{"formula": "Mg2SbH", "sg": "P21/m, no. 11", "xc": "r2SCAN", "quadrupole coupling size (H) [MHz]": 0.059, "highest NQR line (H) [MHz]": 0.047}
{"formula": "lanthanum rhodium gallium phosphide (LaRh2GaP)", "sg": "P4/nmm, no. 129", "xc": "r2SCAN", "quadrupole coupling size (Ga) [MHz]": 12.7, "highest NQR line (Ga) [MHz]": 6.34, "field gradient Vzz (P) [×10²¹ V/m²]": -1.86, "field gradient's asymmetry (P)": 0.00}
{"formula": "C20H36I2N4NiO2", "sg": "P-1", "xc": "r²SCAN+rVV10", "quadrupole coupling size (O) [MHz]": 11.7, "highest NQR line (O) [MHz]": 3.15, "field gradient Vzz (I) [×10²¹ V/m²]": 52.6, "field gradient's asymmetry (I)": 0.31, "quadrupole coupling size (I) [MHz]": 875, "highest NQR line (I) [MHz]": 258}
{"formula": "La8CoGa3 intermetallic", "sg": "P63mc, no. 186", "xc": "r2SCAN", "quadrupole coupling size (Ga) [MHz]": 7.62, "highest NQR line (Ga) [MHz]": 3.97}